Calculated properties

1. zinc-blende magnesium telluride: r2SCAN with the gap of HSE06, with independent particles highest principal long-wave refractive index 2.28, energy of the single oscillator that stands for its dispersion 6.0 eV
2. Mo₃Ta₂Lu₂Ca₃O₂₀ (C2/c): r2SCAN with the gap of HSE06, with independent particles highest principal long-wave refractive index 2.07, energy of the single oscillator that stands for its dispersion 9.1 eV
3. Al₄InAs₅ (P2₁): r2SCAN+rVV10 with the gap of HSE06, with independent particles highest principal long-wave refractive index 2.96, energy of the single oscillator that stands for its dispersion 4.8 eV
4. behierite (tantalum borate), gap: G0W0: r2SCAN with the gap of G0W0 from r2SCAN, with independent particles highest principal long-wave refractive index 2.11, energy of the single oscillator that stands for its dispersion 10.8 eV
5. Lu₃BS₆ (Cmc2₁), gap: HSE06: r2SCAN+D3 with the gap of HSE06, with independent particles highest principal long-wave refractive index 2.52, energy of the single oscillator that stands for its dispersion 6.4 eV
6. bismuth triborate (P2₁): r2SCAN with the gap of HSE06, with independent particles highest principal long-wave refractive index 2.00, energy of the single oscillator that stands for its dispersion 9.9 eV
7. Ta₂Sn₃TiAl₂O₁₆ (P2): r2SCAN with the gap of HSE06, with independent particles highest principal long-wave refractive index 2.09, energy of the single oscillator that stands for its dispersion 8.8 eV
8. Lu3AlO6 (Ia-3): r2SCAN with the gap of HSE06, with independent particles highest principal long-wave refractive index 1.92, energy of the single oscillator that stands for its dispersion 10.7 eV